* the gas-phase protolysis Sb(N(CH3)2)3 + N2H4 → Sb(N(CH3)2)2(NH2NH) + HN(CH3)2: ωB97X-D3(BJ) Sb-N distance (new bond in the first product) 2.02 Å, Sb-N Mayer bond order (new bond in the first product) 0.98, Hirshfeld charge on the Sb in the first product 0.46 e, H-N distance (new bond in the second product) 1.01 Å, H-N Mayer bond order (new bond in the second product) 0.98